Simulation summary

Q: What does DFT-r2SCAN give for monoclinic Sc2AlO3(BO3) [No. 12]?
A: The cell volume per atom is 10.9 Å^3/atom.

Task: estimate the DFT-r2SCAN result for tetragonal Ti4Nb2O7 [No. 139].
Answer: ΔEf -2.76 eV per atom